{"compound": "the reaction O2* → 2 O* on Ir(211) precovered with 1.8 CH2CHCH2 per nm²", "system": "1.09 nm² cell", "method": "RPBE//rev-vdW-DF2", "remark": "no saddle was found on the path", "forward barrier on the proposed reaction coordinate, measured from the adsorbed reactant [eV]": 0.01, "peak energy of the proposed pathway relative to the adsorbed products at infinite separation [eV]": 2.38}
{"compound": "elementary step SiH3SiHSiH3* → SiH3SiH* + SiH3* on Ti5Si3(0001) with mixed Si/Ti termination", "method": "optB88-vdW//rev-vdW-DF2", "remark": "the same calculation in rev-vdW-DF2 missed its lab check; the program warned about an electronic state; the barrier may be far too high, as the top wasn't joined to the reactant; no saddle, as the path falls straight to the products", "forward barrier on the proposed reaction coordinate, measured from the adsorbed reactant [eV]": 0.57}
{"compound": "reaction cyclo[CH(SiI2)CHCHCHCH]* → (Cp)* + SiI2* on Si-terminated ZrSi2(021) (axes c < a < b)", "method": "RPBE//rev-vdW-DF2", "remark": "the barrier may be far too high, as the top wasn't joined to the reactant; no saddle, as the path falls straight to the products", "forward barrier on the proposed reaction coordinate, measured from the adsorbed reactant [eV]": 0.13}
{"compound": "SiH2Cl2* → SiHCl2* + H* on Ru/Si-terminated RuSi(110) (CsCl-type) with 12.3 O per nm² already adsorbed", "system": "periodic surface cell of 0.97 square nanometres", "method": "RPBE//rev-vdW-DF2", "remark": "the surface itself rearranges; it may split as it lands; the layer has a lower arrangement that the search missed; the search may have missed a lower arrangement of the layer; may include a further rebuilding of the surface; no saddle, and the path may rise further; the reactant is unbound in this method, so this means little", "forward barrier on the proposed reaction coordinate, measured from the adsorbed reactant [eV]": 0.84}
{"compound": "reaction Cu(hfac)2* → Cu(hfac)* + hfac* on Al/Cu-terminated θ-CuAl2(101)", "system": "hfac: hexafluoroacetylacetonate", "method": "optB88-vdW//rev-vdW-DF2", "remark": "the same calculation in rev-vdW-DF2 missed its lab check; a bond is so stretched that an adsorbate may be little more than its pieces; the program warned about an electronic state; it probably has a faster way to split; no saddle was found on the path; further bonds break past the saddle; the top lies below the separated reactants or products", "forward barrier on the proposed reaction coordinate, measured from the adsorbed reactant [eV]": -0.12}
{"compound": "surface reaction SiH3CH3* → SiH2CH3* + H* on silicon-terminated NbSi2(10-12) precovered with 7.8 CH3O/nm²", "system": "periodic surface cell of 1.53 square nanometres", "method": "rev-vdW-DF2", "remark": "this method missed its lab check on clean surfaces' barriers; the surface itself rearranges; an adsorbed state may be short-lived; the layer rearranges into a higher form than its reference, and a lower one may exist; the barrier may be far too high, as the top wasn't joined to the reactant; no saddle, as the path falls straight to the products", "forward barrier on the proposed reaction coordinate, measured from the adsorbed reactant [eV]": 1.14, "peak energy of the proposed pathway relative to the adsorbed products at infinite separation [eV]": 0.70}
{"compound": "the reaction Al(CH3)3F* → Al(CH3)2F* + CH3* on Al-terminated D023-ZrAl3(110)", "method": "optB88-vdW//rev-vdW-DF2", "remark": "the same calculation in rev-vdW-DF2 missed its lab check; no saddle was found on the path", "forward barrier on the proposed reaction coordinate, measured from the adsorbed reactant [eV]": 0.24}
{"compound": "SiH3N(CH3)2_ad → N(CH3)2_ad + SiH3_ad on Cl-precovered CoSi2(111) (Si-term., 9.0 Cl_ad/nm²)", "system": "periodic surface cell of 1.12 square nanometres", "method": "RPBE//rev-vdW-DF2", "remark": "the surface itself rearranges; the layer rearranges into a higher form than its reference, and a lower one may exist; may include a further rebuilding of the surface; a lower path may have been missed; no saddle, and the path may rise further; the reactant is unbound in this method, so this means little", "forward barrier on the proposed reaction coordinate, measured from the adsorbed reactant [eV]": 3.03}
{"compound": "AlH(CH3)I* → Al(CH3)I* + H* step on the (001) face of Al/Cu-terminated η2-CuAl, indexed with b < c < a", "method": "r2SCAN+rVV10//rev-vdW-DF2", "remark": "the same calculation in rev-vdW-DF2 missed its lab check; no saddle was found on the path", "forward barrier on the proposed reaction coordinate, measured from the adsorbed reactant [eV]": 0.72, "highest energy on the proposed pathway, relative to the vapour-phase reactant [eV]": -1.63}
{"compound": "I-transfer step from adsorbed BI3 to the Mo(110) surface, BI3* → BI2* + I*", "method": "rev-vdW-DF2", "remark": "this method missed its lab check; no saddle, as the path falls straight to the products; a reactant or product has no intact minimum; further bonds break past the saddle", "forward barrier on the proposed reaction coordinate, measured from the adsorbed reactant [eV]": 0.02, "highest energy on the proposed pathway, relative to the vapour-phase reactant [eV]": -1.51}
{"compound": "the reaction SiCl2N(CH3)2* → SiClN(CH3)2* + Cl* on Mo/Si-terminated tetragonal MoSi2(110)", "method": "rev-vdW-DF2", "remark": "this method missed its lab check; no saddle was found on the path", "forward barrier on the proposed reaction coordinate, measured from the adsorbed reactant [eV]": 0.12}
{"compound": "reaction SiH3N(CH3)2* → N(CH3)2* + SiH3* on Si-terminated C54-TiSi2(111) precovered with 3.7 N(CH3)2 per nm²", "system": "periodic surface cell of 1.36 square nanometres", "method": "r2SCAN+rVV10//rev-vdW-DF2", "remark": "the same calculation in rev-vdW-DF2 missed its lab check on clean surfaces' barriers; an adsorbed state may be short-lived; it may split as it lands; the layer rearranges into a higher form than its reference, and a lower one may exist; the barrier may be far too high, as the top wasn't joined to the reactant; no saddle, as the path falls straight to the products", "forward barrier on the proposed reaction coordinate, measured from the adsorbed reactant [eV]": 1.16}